DFT results

* Hf2WMoSi8 [Cmm2]: DFT-r2SCAN ρ 8.113 g cm⁻³, mean nearest-neighbour (NN) spacing 2.620 Å, lattice parameter along the a axis 4.630 Å, lattice parameter b 8.140 Å, lattice parameter c 9.356 Å, average Hf-site bond length (10 nearest neighbors) 2.738 Å
* Hf2GeO6 [P-3m1], on the lattice of Hf2ZrO6: TPSS theoretical lowest direct bandgap 2.246 eV
* PdBrCl [Cc]: DFT (LDA) E<sub>form</sub> -0.66 eV/atom
* WC-type MoN [P-6m2]: BLYP electronic density of states near the Fermi level (within about 0.2 eV) 0.610 states/eV per atom, average band velocity magnitude at E<sub>F</sub> 5.641 10⁵ m/s, relative energy E<sub>rel</sub> (reference: P63mc structure) 99.18 meV atom⁻¹
* ordered Mg<sub>0.375</sub>Zn<sub>0.625</sub>O [P3m1], P3m1-ordered, unlike-pair fraction 38%: PBEsol+D3(BJ) theoretical energy band gap 1.26 eV
* cassiterite (tin dioxide), (001) in-plane biaxial strain of -2%: HSE06@PBE theoretical energy band gap 2.55 eV [measured: unstrained SnO2 (tetragonal, P42/mnm): band gap 3.6 eV]
* zirconium tantalum tin selenide ZrTaSnSe<sub>6</sub> [P3m1], uniaxial strain ε = +0.5% along [11-20]: r2SCAN+D3(BJ) theoretical energy band gap 0.00 eV
* orthorhombic SrHfCo2Ga10 [Pmmm]: DFT-r2SCAN electronic density of states near the Fermi level (within about 0.4 eV) 0.277 states/eV per atom